{"compound": "zinc-blende indium phosphide", "space_group": "F4̄3m, No. 216", "system": "arsenic-for-indium substitution (As_In), charge state q = 0", "method": "HSE06 (partly with r²SCAN force constants) + T-matrix and Boltzmann transport", "remark": "the same calculation in r2SCAN missed its lab check; from a small supercell, whose images affect the defect strongly", "lattice thermal conductivity (LTC) with 1 × 10^17 defects/cm^3 at room temperature [W/m·K]": 69.5, "phononic thermal conductivity at room temperature with 1 × 10¹⁸ defects per cubic centimeter [W/m·K]": 58.3, "300 K lattice thermal conductivity at a defect density of 1E19 cm-3 [W/m·K]": 37.5, "κL at room temperature with 1 × 10²⁰ defects/cm³ [W/m·K]": 17.4, "κ_lat(300 K) at a defect concentration of 1×10²¹ cm⁻³ [W/m·K]": 5.75}